[r²SCAN] cubic WN (Pm-3m), Br_i, most stable site, Br takes a site of N and pushes that atom out, Br next to 3 W and 7 N, host N/W displaced off the lattice sites: Br Bader charge = -0.47 e, bromine atomic volume V from Bader partitioning = 18.3 Å3